First-principles data

Task: estimate the GW (G₀W₀@HSE06) result for PtBaI6 in R-3, No. 148.
Answer: computed band-gap energy 2.53 eV

Q: What does GW (G₀W₀@HSE06) give for AgCd2AlTe4 in I-42m?
A: The computed band-gap energy is 2.18 eV.

Task: estimate the DFT-HSE06 result for Bi2WO6 (bismuth tungsten oxide) in C2/m, No. 12.
Answer: computed band-gap energy 3.20 eV

Q: What does r2SCAN+rVV10 give for CuGdBr in P-3m1, No. 164?
A: The computed band-gap energy is 0.00 eV.